BaLa₂PdO₅ in P4/mbm, no. 127, at 600 K / r²SCAN / upper cut-off frequency enclosing 50% of the integrated spectral thermal conductivity κ(ω) 68 cm^-1 / upper cut-off frequency enclosing 90% of the integrated spectral thermal conductivity κ(ω) 358 cm^-1
BaCa2SbP in P4mm, at 300 K / r2SCAN+rVV10 / upper cut-off frequency enclosing 50% of the integrated spectral thermal conductivity κ(ω) 39 cm^-1 / upper cut-off frequency enclosing 90% of the integrated spectral thermal conductivity κ(ω) 210 cm^-1
KPaAs₂ in R3̄m, no. 166, at 300 K / r2SCAN+rVV10 / upper cut-off frequency enclosing 50% of the integrated spectral thermal conductivity κ(ω) 63 cm^-1 / upper cut-off frequency enclosing 90% of the integrated spectral thermal conductivity κ(ω) 104 cm^-1
AsSe₂ in C2, no. 5, at 300 K / r2SCAN+rVV10 / upper cut-off frequency enclosing 50% of the integrated spectral thermal conductivity κ(ω) 32 cm^-1 / upper cut-off frequency enclosing 90% of the integrated spectral thermal conductivity κ(ω) 97 cm^-1
AgZnPdF6 in C2/c, at 300 K / r²SCAN / upper cut-off frequency enclosing 50% of the integrated spectral thermal conductivity κ(ω) 44 cm^-1 / upper cut-off frequency enclosing 90% of the integrated spectral thermal conductivity κ(ω) 116 cm^-1
Sr2CoUO6 in P21/c, at 600 K / r2SCAN+U / upper cut-off frequency enclosing 50% of the integrated spectral thermal conductivity κ(ω) 54 cm^-1 / upper cut-off frequency enclosing 90% of the integrated spectral thermal conductivity κ(ω) 481 cm^-1
isoferroplatinum (FePt₃), at 600 K / r²SCAN / upper cut-off frequency enclosing 50% of the integrated spectral thermal conductivity κ(ω) 64 cm^-1 / upper cut-off frequency enclosing 90% of the integrated spectral thermal conductivity κ(ω) 139 cm^-1
LaSF in P63/mmc, at 600 K / r²SCAN / upper cut-off frequency enclosing 50% of the integrated spectral thermal conductivity κ(ω) 82 cm^-1 / upper cut-off frequency enclosing 90% of the integrated spectral thermal conductivity κ(ω) 172 cm^-1
Al₄(P₂S₆)₃ in C2, no. 5, at 300 K / r2SCAN+rVV10 / upper cut-off frequency enclosing 50% of the integrated spectral thermal conductivity κ(ω) 50 cm^-1 / upper cut-off frequency enclosing 90% of the integrated spectral thermal conductivity κ(ω) 92 cm^-1
SrMgCoF₆ in P3̄1c, no. 163, at 300 K / r2SCAN+U / upper cut-off frequency enclosing 50% of the integrated spectral thermal conductivity κ(ω) 56 cm^-1 / upper cut-off frequency enclosing 90% of the integrated spectral thermal conductivity κ(ω) 139 cm^-1
Bi₂CuIrO₈ in Cmmm, no. 65, at 600 K / r²SCAN / upper cut-off frequency enclosing 50% of the integrated spectral thermal conductivity κ(ω) 59 cm^-1 / upper cut-off frequency enclosing 90% of the integrated spectral thermal conductivity κ(ω) 164 cm^-1
In₂TeO₆ in P321, no. 150, at 300 K / r²SCAN / upper cut-off frequency enclosing 50% of the integrated spectral thermal conductivity κ(ω) 53 cm^-1 / upper cut-off frequency enclosing 90% of the integrated spectral thermal conductivity κ(ω) 118 cm^-1
Mg15ZnO16 in P4/mmm, at 600 K / r²SCAN / upper cut-off frequency enclosing 50% of the integrated spectral thermal conductivity κ(ω) 105 cm^-1 / upper cut-off frequency enclosing 90% of the integrated spectral thermal conductivity κ(ω) 399 cm^-1
LiBeP in P4/nmm, no. 129, at 600 K / r²SCAN / upper cut-off frequency enclosing 50% of the integrated spectral thermal conductivity κ(ω) 143 cm^-1 / upper cut-off frequency enclosing 90% of the integrated spectral thermal conductivity κ(ω) 304 cm^-1
PSe in C2/m, no. 12, at 600 K / r2SCAN+rVV10 / upper cut-off frequency enclosing 50% of the integrated spectral thermal conductivity κ(ω) 69 cm^-1 / upper cut-off frequency enclosing 90% of the integrated spectral thermal conductivity κ(ω) 149 cm^-1
Cu3ScO6 in Cmmm, at 300 K / r²SCAN / upper cut-off frequency enclosing 50% of the integrated spectral thermal conductivity κ(ω) 62 cm^-1 / upper cut-off frequency enclosing 90% of the integrated spectral thermal conductivity κ(ω) 212 cm^-1
MnUO₄ in Imma, no. 74, at 300 K / r2SCAN+U / upper cut-off frequency enclosing 50% of the integrated spectral thermal conductivity κ(ω) 70 cm^-1 / upper cut-off frequency enclosing 90% of the integrated spectral thermal conductivity κ(ω) 298 cm^-1
BaUTe₄ in C2/m, no. 12, at 300 K / r2SCAN+rVV10 / upper cut-off frequency enclosing 50% of the integrated spectral thermal conductivity κ(ω) 34 cm^-1 / upper cut-off frequency enclosing 90% of the integrated spectral thermal conductivity κ(ω) 89 cm^-1
GaCr(BO₃)₂ in R3̄, no. 148, at 600 K / r2SCAN+U / upper cut-off frequency enclosing 50% of the integrated spectral thermal conductivity κ(ω) 120 cm^-1 / upper cut-off frequency enclosing 90% of the integrated spectral thermal conductivity κ(ω) 308 cm^-1
Li2CaGeO4 in I-42m, at 300 K / r²SCAN / upper cut-off frequency enclosing 50% of the integrated spectral thermal conductivity κ(ω) 103 cm^-1 / upper cut-off frequency enclosing 90% of the integrated spectral thermal conductivity κ(ω) 283 cm^-1
HfNCl in R3̄m, no. 166, at 600 K / r2SCAN+rVV10 / upper cut-off frequency enclosing 50% of the integrated spectral thermal conductivity κ(ω) 72 cm^-1 / upper cut-off frequency enclosing 90% of the integrated spectral thermal conductivity κ(ω) 182 cm^-1
SrBi2SnS6 in R3, at 300 K / r2SCAN+rVV10 / upper cut-off frequency enclosing 50% of the integrated spectral thermal conductivity κ(ω) 30 cm^-1 / upper cut-off frequency enclosing 90% of the integrated spectral thermal conductivity κ(ω) 101 cm^-1
ZnFeGaO₄ in Imma, no. 74, at 600 K / r2SCAN+U / upper cut-off frequency enclosing 50% of the integrated spectral thermal conductivity κ(ω) 67 cm^-1 / upper cut-off frequency enclosing 90% of the integrated spectral thermal conductivity κ(ω) 183 cm^-1
RbGaSbH in P3m1, at 300 K / r2SCAN+rVV10 / upper cut-off frequency enclosing 50% of the integrated spectral thermal conductivity κ(ω) 51 cm^-1 / upper cut-off frequency enclosing 90% of the integrated spectral thermal conductivity κ(ω) 91 cm^-1
Ba₂HfSnO₆ in Fm3̄m, no. 225, at 300 K / r²SCAN / upper cut-off frequency enclosing 50% of the integrated spectral thermal conductivity κ(ω) 85 cm^-1 / upper cut-off frequency enclosing 90% of the integrated spectral thermal conductivity κ(ω) 279 cm^-1
cubic antiperovskite Ca₃SbN, at 300 K / r²SCAN / upper cut-off frequency enclosing 50% of the integrated spectral thermal conductivity κ(ω) 82 cm^-1 / upper cut-off frequency enclosing 90% of the integrated spectral thermal conductivity κ(ω) 244 cm^-1
Ba₃LaScS₆ in R3̄c, no. 167, at 600 K / r2SCAN+rVV10 / upper cut-off frequency enclosing 50% of the integrated spectral thermal conductivity κ(ω) 37 cm^-1 / upper cut-off frequency enclosing 90% of the integrated spectral thermal conductivity κ(ω) 126 cm^-1
MgBe₂S₃ in Cc, no. 9, at 300 K / r²SCAN / upper cut-off frequency enclosing 50% of the integrated spectral thermal conductivity κ(ω) 78 cm^-1 / upper cut-off frequency enclosing 90% of the integrated spectral thermal conductivity κ(ω) 227 cm^-1
Y3Mg2TiS8 in R-3m, at 300 K / r²SCAN / upper cut-off frequency enclosing 50% of the integrated spectral thermal conductivity κ(ω) 45 cm^-1 / upper cut-off frequency enclosing 90% of the integrated spectral thermal conductivity κ(ω) 110 cm^-1
CrO in Cccm, no. 66, at 300 K / r2SCAN+U / upper cut-off frequency enclosing 50% of the integrated spectral thermal conductivity κ(ω) 92 cm^-1 / upper cut-off frequency enclosing 90% of the integrated spectral thermal conductivity κ(ω) 212 cm^-1
melilite-type Sr₂ZnSi₂O₇, at 600 K / r²SCAN / upper cut-off frequency enclosing 50% of the integrated spectral thermal conductivity κ(ω) 48 cm^-1 / upper cut-off frequency enclosing 90% of the integrated spectral thermal conductivity κ(ω) 210 cm^-1
RbLiHfS₃ in Cmcm, no. 63, at 300 K / r²SCAN / upper cut-off frequency enclosing 50% of the integrated spectral thermal conductivity κ(ω) 45 cm^-1 / upper cut-off frequency enclosing 90% of the integrated spectral thermal conductivity κ(ω) 166 cm^-1